DFT results

DD-RSH-CAM predicts that Mo on In's site in zinc-blende InP (F-43m) has a distance from the Mo atom to its nearest neighbour, P (charge +1) of 2.39 Å, a displacement of the Mo atom from the lattice site (charge +1) of 0.06 Å, a distance from the Mo atom to its nearest neighbour, P (charge 0) of 2.42 Å and a displacement of the Mo atom from the lattice site (charge 0) of 0.06 Å.

DFT-r2SCAN predicts that the point defect Mo_Ga in zinc-blende GaP has a distance from the Mo atom to its nearest neighbour, P (charge +1) of 2.38 Å, a displacement of the Mo atom from the lattice site (charge +1) of 0.08 Å, a distance from the Mo atom to its nearest neighbour, P (charge 0) of 2.36 Å, a displacement of the Mo atom from the lattice site (charge 0) of 0.04 Å, a distance from the Mo atom to its nearest neighbour, P (charge -1) of 2.32 Å and a displacement of the Mo atom from the lattice site (charge -1) of 0.00 Å.

DD-RSH-CAM gives the point defect Mo_i in cubic In4AsP3 (P-43m) (chemically ordered alloy) a distance from the Mo atom to its nearest neighbour, P (charge +3) of 2.75 Å, a distance from the Mo atom to its nearest neighbour, P (charge +2) of 2.70 Å, a distance from the Mo atom to its nearest neighbour, P (charge +1) of 2.76 Å and a distance from the Mo atom to its nearest neighbour, P (charge 0) of 2.49 Å.